[PBEsol+SOC] chalcopyrite copper indium diselenide, Gd_In, substituted fraction x = 1/8: net spin magnetization integrated over the cell = 6.959 Bohr magnetons, maximum spin magnetic moment on a single atom = 6.735 Bohr magnetons, largest absolute orbital contribution to an atom's magnetic moment = 0.060 Bohr magnetons